According to r2SCAN, an In atom (neighbours O at 2.06, 2.10, 2.10, 2.12 and 2.27 Å; nearest metal Zn at 2.99 Å; 5.24 Å from the defect) at an O vacancy (charge +1; the missing O was bonded to 2 Ga and 1 Zn; nearest metals Ga at 1.8 Å, Zn at 2.1 Å, Ga at 2.2 Å, Zn at 2.8 Å and Ga at 3.2 Å) in amorphous In-Ga-Zn oxide (In:Ga:Zn = 2:3:1) (remark: a learned potential made the glass; it may ionize in a larger cell; this form is never the stable one in HSE06) has a net s spin on the atom (in its PAW sphere) of 0.005 electrons, a net p spin on the atom (in its PAW sphere) of 0.003 electrons and a net d spin on the atom (in its PAW sphere) of 0.001 electrons.
According to r2SCAN, an In atom (neighbours O at 2.09, 2.11, 2.11, 2.19 and 2.19 Å; nearest metal Zn at 3.00 Å; 2.99 Å from the defect) at interstitial H (charge 0; as H on metal; nearest metals Zn at 1.7 Å, Zn at 1.8 Å, In at 3.0 Å, In at 3.1 Å and Zn at 3.2 Å) in non-crystalline In-Zn oxide of metal composition In:Zn = 1:1 (remark: a learned potential made the glass; the structure isn't a minimum in HSE06; this form is never the stable one in HSE06) has a net s spin on the atom (in its PAW sphere) of -0.002 electrons, a net p spin on the atom (in its PAW sphere) of -0.002 electrons and a net d spin on the atom (in its PAW sphere) of 0.000 electrons.
At the r2SCAN level, an O atom (neighbours Ga at 1.89 Å (which has 4 O), Ga at 1.94 Å (3 O), In at 2.23 Å (5 O), In at 2.24 Å (6 O); 2.74 Å from the defect) at an O vacancy (charge +1; the missing O was bonded to 3 Ga; nearest metals Ga at 1.8 Å, Ga at 2.3 Å, Ga at 2.7 Å, Ga at 2.9 Å and Ga at 3.0 Å) in non-crystalline In-Ga oxide of metal composition In:Ga = 1:2 (remark: a learned potential made the glass; it may ionize in a larger cell; this form is never the stable one in HSE06) shows a net s spin on the atom (in its PAW sphere) of 0.007 electrons and a net p spin on the atom (in its PAW sphere) of 0.036 electrons.
According to HSE06 on r2SCAN geometries, an H atom (neighbours In at 1.68 Å (which has 3 O); nearest O at 2.36 and 2.58 Å) at an O vacancy holding one H (charge 0; as H on metal; the missing O was bonded to 2 In and 1 Zn; nearest metals In at 1.9 Å, In at 2.3 Å, Zn at 2.4 Å, In at 3.2 Å and Zn at 3.3 Å) in amorphous InGaZnO4 of low density (5.53 g/cm³) (remark: a learned potential made the glass; this form is never the stable one in HSE06) has a net s spin on the atom (in its PAW sphere) of 0.016 electrons.
At the r2SCAN level, an H atom (neighbours Ga at 1.65 Å (which has 3 O), Ga at 1.97 Å (4 O); nearest O at 2.53 and 2.53 Å) at an O vacancy holding one H (charge 0; as H on metal; the missing O was bonded to 2 Ga and 1 Zn; nearest metals Ga at 1.8 Å, Zn at 2.0 Å, Ga at 2.2 Å, Ga at 2.6 Å and Ga at 2.8 Å) in non-crystalline Ga-Zn oxide of metal composition Ga:Zn = 5:1 (remark: a learned potential made the glass; this form is never the stable one in HSE06) shows a net s spin on the atom (in its PAW sphere) of 0.031 electrons.
According to r2SCAN, an O atom (neighbours Ga at 1.81 Å (which has 3 O), Ga at 1.92 Å (6 O), Ga at 1.94 Å (5 O); 3.24 Å from the defect) at an O vacancy (charge +1; the missing O was bonded to 1 In, 2 Ga and 1 Zn; nearest metals Ga at 1.7 Å, Zn at 2.0 Å, Ga at 2.3 Å, In at 2.4 Å and Ga at 3.5 Å) in In-Ga-Zn oxide (amorphous, 1:4:1 metal atomic ratio) (remark: a learned potential made the glass; this form is never the stable one in HSE06) has a net s spin on the atom (in its PAW sphere) of 0.003 electrons and a net p spin on the atom (in its PAW sphere) of 0.045 electrons.
According to HSE06 on r2SCAN geometries, an In atom (neighbours O at 2.15, 2.16, 2.18, 2.20, 2.22 and 2.27 Å; nearest metal In at 3.04 Å; 5.94 Å from the defect) at an O vacancy holding one H (charge 0; as H on metal; the missing O was bonded to 3 In and 1 Zn; nearest metals Zn at 2.1 Å, In at 2.1 Å, In at 2.2 Å, In at 2.4 Å and In at 3.4 Å) in non-crystalline In-Zn oxide of metal composition In:Zn = 5:1 (remark: a learned potential made the glass; it may ionize in a larger cell; this form is never the stable one in HSE06) has a net s spin on the atom (in its PAW sphere) of 0.002 electrons, a net p spin on the atom (in its PAW sphere) of 0.000 electrons and a net d spin on the atom (in its PAW sphere) of 0.000 electrons.
According to LAK on r2SCAN geometries, an O atom (neighbours Ga at 1.92 Å (which has 4 O), In at 2.14 Å (4 O), In at 2.17 Å (6 O); 1.97 Å from the defect) at an O vacancy holding one H (charge 0; as H on metal; the missing O was bonded to 1 In and 2 Ga; nearest metals In at 1.7 Å, Ga at 1.8 Å, In at 2.7 Å, Ga at 2.8 Å and Ga at 3.3 Å) in In-Ga-Zn oxide (amorphous, 1:2:1 metal atomic ratio) (remark: a learned potential made the glass; it may ionize in a larger cell; this form is never the stable one in HSE06) has a net s spin on the atom (in its PAW sphere) of 0.008 electrons and a net p spin on the atom (in its PAW sphere) of 0.082 electrons.
At the LAK on r2SCAN geometries level, an O atom (neighbours Zn at 1.94 Å (which has 3 O), Zn at 1.96 Å (4 O), Zn at 1.97 Å (4 O), Zn at 2.06 Å (4 O); 3.21 Å from the defect) at an O vacancy (charge +1; the missing O was bonded to 4 Zn; nearest metals Zn at 1.8 Å, Zn at 2.0 Å, Zn at 2.2 Å, Zn at 2.7 Å and Zn at 3.6 Å) in amorphous Ga-Zn oxide (Ga:Zn = 1:5) (remark: a learned potential made the glass; this form is never the stable one in HSE06) shows a net s spin on the atom (in its PAW sphere) of 0.004 electrons and a net p spin on the atom (in its PAW sphere) of 0.047 electrons.
At the HSE06 on r2SCAN geometries level, an In atom (neighbours O at 2.05, 2.07, 2.08 and 2.30 Å; nearest metal Zn at 2.86 Å; 2.09 Å from the defect) at an O vacancy (charge +1; the missing O was bonded to 2 In and 1 Zn; nearest metals Zn at 1.7 Å, In at 2.1 Å, In at 2.1 Å, Zn at 2.9 Å and Zn at 3.2 Å) in non-crystalline In-Zn oxide of metal composition In:Zn = 1:2 (remark: a learned potential made the glass; this form is never the stable one in HSE06) shows a net s spin on the atom (in its PAW sphere) of 0.028 electrons, a net p spin on the atom (in its PAW sphere) of 0.034 electrons and a net d spin on the atom (in its PAW sphere) of 0.012 electrons.
At the HSE06 on r2SCAN geometries level, an H atom (neighbours Ga at 1.64 Å (which has 4 O), Ga at 1.83 Å (4 O); nearest O at 2.41 and 2.60 Å) at an O vacancy holding one H (charge 0; as H on metal; the missing O was bonded to 3 Ga; nearest metals Ga at 1.7 Å, Ga at 1.9 Å, Ga at 2.2 Å, In at 3.1 Å and Ga at 3.4 Å) in non-crystalline In-Ga oxide of metal composition In:Ga = 1:5 (remark: a learned potential made the glass; this form is never the stable one in HSE06) shows a net s spin on the atom (in its PAW sphere) of 0.003 electrons.
At the LAK on r2SCAN geometries level, an O atom (neighbours Zn at 1.97 Å (which has 4 O), Zn at 2.03 Å (4 O), Zn at 2.04 Å (4 O), Zn at 2.14 Å (4 O); H at 2.28 Å; 2.28 Å from the defect) with the most spin in its sphere at interstitial H (charge 0; as H on metal; nearest metals Zn at 1.7 Å, Zn at 1.8 Å, Zn at 1.9 Å, Zn at 2.8 Å and Zn at 3.5 Å) in non-crystalline Ga-Zn oxide of metal composition Ga:Zn = 1:2 (remark: a learned potential made the glass; the structure isn't a minimum in HSE06; this form is never the stable one in HSE06) shows a net s spin on the atom (in its PAW sphere) of 0.008 electrons and a net p spin on the atom (in its PAW sphere) of 0.198 electrons.
At the r2SCAN level, a Ga atom (neighbours O at 1.84, 1.88, 1.88 and 1.90 Å; nearest metal Ga at 3.07 Å; 4.72 Å from the defect) at an O vacancy (charge +1; the missing O was bonded to 3 Ga; nearest metals Ga at 1.8 Å, Ga at 2.5 Å, Ga at 2.7 Å, In at 3.0 Å and Ga at 3.3 Å) in amorphous In-Ga oxide (In:Ga = 1:1) (remark: a learned potential made the glass; it may ionize in a larger cell; this form is never the stable one in HSE06) shows a net s spin on the atom (in its PAW sphere) of 0.008 electrons, a net p spin on the atom (in its PAW sphere) of 0.004 electrons and a net d spin on the atom (in its PAW sphere) of 0.001 electrons.
At the HSE06 on r2SCAN geometries level, an O atom (neighbours In at 2.14 Å (which has 6 O), In at 2.15 Å (5 O), In at 2.20 Å (5 O), In at 2.53 Å (5 O); 2.52 Å from the defect) at an O vacancy (charge +1; the missing O was bonded to 3 In; nearest metals In at 2.0 Å, In at 2.0 Å, In at 2.2 Å, Ga at 3.5 Å and Zn at 3.7 Å) in amorphous In-Ga-Zn oxide (In:Ga:Zn = 3:1:2) (remark: a learned potential made the glass; this form is never the stable one in HSE06) shows a net s spin on the atom (in its PAW sphere) of 0.009 electrons and a net p spin on the atom (in its PAW sphere) of 0.035 electrons.
At the LAK on r2SCAN geometries level, an In atom (neighbours O at 2.16, 2.16, 2.20, 2.23, 2.27 and 2.27 Å; nearest metal In at 3.12 Å; 5.22 Å from the defect) at an O vacancy (charge +1; the missing O was bonded to 4 In; nearest metals In at 2.1 Å, In at 2.1 Å, In at 2.4 Å, In at 2.4 Å and Ga at 3.8 Å) in non-crystalline In-Ga oxide of metal composition In:Ga = 2:1 (remark: a learned potential made the glass; it may ionize in a larger cell) shows a net s spin on the atom (in its PAW sphere) of 0.002 electrons, a net p spin on the atom (in its PAW sphere) of 0.001 electrons and a net d spin on the atom (in its PAW sphere) of 0.000 electrons.
At the HSE06 on r2SCAN geometries level, an H atom (neighbours In at 1.80 Å (which has 4 O), In at 2.22 Å (5 O); nearest O at 2.63 and 2.67 Å) at an O vacancy holding one H (charge 0; as H on metal; the missing O was bonded to 3 In and 1 Ga; nearest metals In at 2.2 Å, Ga at 2.5 Å, In at 2.7 Å, In at 2.9 Å and Zn at 3.4 Å) in amorphous In-Ga-Zn oxide (In:Ga:Zn = 5:1:6) (remark: a learned potential made the glass; it may ionize in a larger cell; this form is never the stable one in HSE06) shows a net s spin on the atom (in its PAW sphere) of 0.002 electrons.
According to r2SCAN, a Ga atom (neighbours O at 1.85, 1.91 and 1.92 Å; nearest metal Ga at 3.11 Å; 1.71 Å from the defect) with the most spin in its sphere at an O vacancy (charge +1; the missing O was bonded to 1 In, 2 Ga and 1 Zn; nearest metals Ga at 1.7 Å, Zn at 2.2 Å, In at 2.6 Å, Ga at 2.8 Å and Ga at 3.1 Å) in amorphous In-Ga-Zn oxide (In:Ga:Zn = 1:3:6) (remark: a learned potential made the glass; this form is never the stable one in HSE06) has a net s spin on the atom (in its PAW sphere) of 0.117 electrons, a net p spin on the atom (in its PAW sphere) of 0.093 electrons and a net d spin on the atom (in its PAW sphere) of 0.006 electrons.
At the r2SCAN level, an O atom (neighbours Ga at 2.02 Å (which has 6 O), In at 2.14 Å (4 O), In at 2.27 Å (5 O), In at 2.32 Å (4 O); 2.91 Å from the defect) at an O vacancy (charge +1; the missing O was bonded to 4 In; nearest metals In at 1.9 Å, In at 2.3 Å, In at 2.5 Å, In at 2.7 Å and In at 3.6 Å) in In-Ga-Zn oxide (amorphous, 2:1:1 metal atomic ratio) (remark: a learned potential made the glass; this form is never the stable one in HSE06) shows a net s spin on the atom (in its PAW sphere) of 0.004 electrons and a net p spin on the atom (in its PAW sphere) of 0.043 electrons.
At the r2SCAN level, an O atom (neighbours In at 2.09 Å (which has 5 O), In at 2.16 Å (4 O), In at 2.19 Å (5 O), In at 2.24 Å (6 O); 3.03 Å from the defect) at an O vacancy (charge +1; the missing O was bonded to 1 In and 2 Zn; nearest metals Zn at 1.8 Å, In at 2.1 Å, Zn at 2.5 Å, In at 3.5 Å and In at 3.5 Å) in non-crystalline In-Zn oxide of metal composition In:Zn = 2:1 (remark: a learned potential made the glass; this form is never the stable one in HSE06) shows a net s spin on the atom (in its PAW sphere) of 0.005 electrons and a net p spin on the atom (in its PAW sphere) of 0.085 electrons.
At the LAK on r2SCAN geometries level, an In atom (neighbours O at 2.11, 2.16, 2.17, 2.34, 2.35 and 2.43 Å; nearest metal Zn at 2.99 Å; 4.33 Å from the defect) at an O vacancy (charge +1; the missing O was bonded to 3 In; nearest metals In at 1.9 Å, In at 2.2 Å, In at 2.9 Å, Zn at 3.1 Å and Zn at 3.2 Å) in non-crystalline In-Zn oxide of metal composition In:Zn = 1:5 (remark: a learned potential made the glass; it may ionize in a larger cell; this form is never the stable one in HSE06) shows a net s spin on the atom (in its PAW sphere) of 0.003 electrons, a net p spin on the atom (in its PAW sphere) of 0.001 electrons and a net d spin on the atom (in its PAW sphere) of 0.000 electrons.
According to HSE06 on r2SCAN geometries, an In atom (neighbours O at 2.09, 2.15, 2.18, 2.25 and 2.28 Å; nearest metal Zn at 2.80 Å; 2.13 Å from the defect) at an O vacancy (charge +1; the missing O was bonded to 1 In, 1 Ga and 2 Zn; nearest metals Ga at 1.9 Å, Zn at 1.9 Å, In at 2.1 Å, Zn at 2.4 Å and In at 3.3 Å) in In-Ga-Zn oxide (amorphous, 1:1:2 metal atomic ratio) (remark: a learned potential made the glass; it may ionize in a larger cell; this form is never the stable one in HSE06) has a net s spin on the atom (in its PAW sphere) of 0.008 electrons, a net p spin on the atom (in its PAW sphere) of 0.012 electrons and a net d spin on the atom (in its PAW sphere) of 0.007 electrons.
According to LAK on r2SCAN geometries, an O atom (neighbours Ga at 1.90 Å (which has 5 O), Ga at 1.92 Å (4 O), Zn at 2.11 Å (4 O), Zn at 2.22 Å (5 O); H at 2.15 Å; 2.15 Å from the defect) at interstitial H (charge 0; as H on metal; nearest metals Zn at 1.7 Å, Ga at 2.0 Å, In at 2.9 Å, In at 3.0 Å and Ga at 3.2 Å) in In-Ga-Zn oxide (amorphous, 2:1:2 metal atomic ratio) (remark: a learned potential made the glass; the structure isn't a minimum in HSE06; this form is never the stable one in HSE06) has a net s spin on the atom (in its PAW sphere) of 0.005 electrons and a net p spin on the atom (in its PAW sphere) of 0.131 electrons.
According to LAK on r2SCAN geometries, a Zn atom (neighbours O at 1.92, 1.93, 1.95 and 2.23 Å; nearest metal Ga at 2.93 Å; 3.97 Å from the defect) at an O vacancy (charge +1; the missing O was bonded to 3 Ga; nearest metals Ga at 1.5 Å, Ga at 2.0 Å, Ga at 2.9 Å, Zn at 3.4 Å and Ga at 3.5 Å) in non-crystalline Ga-Zn oxide of metal composition Ga:Zn = 2:1 (remark: a learned potential made the glass; this form is never the stable one in HSE06) has a net s spin on the atom (in its PAW sphere) of 0.002 electrons, a net p spin on the atom (in its PAW sphere) of 0.002 electrons and a net d spin on the atom (in its PAW sphere) of 0.001 electrons.
According to HSE06 on r2SCAN geometries, an In atom (neighbours O at 2.12, 2.16, 2.22, 2.24 and 2.35 Å; nearest metal Zn at 3.05 Å; 1.95 Å from the defect) with the most spin in its sphere at an O vacancy (charge +1; the missing O was bonded to 1 In and 2 Zn; nearest metals In at 2.0 Å, Zn at 2.0 Å, Zn at 2.5 Å, In at 3.4 Å and In at 3.4 Å) in In-Ga-Zn oxide (amorphous, 1:3:2 metal atomic ratio) (remark: a learned potential made the glass; this form is never the stable one in HSE06) has a net s spin on the atom (in its PAW sphere) of 0.122 electrons, a net p spin on the atom (in its PAW sphere) of 0.075 electrons and a net d spin on the atom (in its PAW sphere) of 0.011 electrons.
At the LAK on r2SCAN geometries level, an H atom (neighbours Ga at 1.75 Å (which has 4 O); nearest O at 2.03 and 2.21 Å) at interstitial H (charge 0; as H on metal; nearest metals Ga at 1.8 Å, Ga at 2.2 Å, Ga at 2.6 Å, Ga at 2.8 Å and Ga at 3.4 Å) in a-Ga2O3 (remark: a learned potential made the glass; this form is never the stable one in HSE06) shows a net s spin on the atom (in its PAW sphere) of 0.245 electrons.